Simulation summary

According to r2SCAN, a single H atom inserted into amorphous Pd80Si20 (mean over cells, at the highest saddle of the easiest endless path) (remark: a learned potential made the glass) has a distance from H to the nearest host atom of 1.71 Å and a coordination number of H of 3.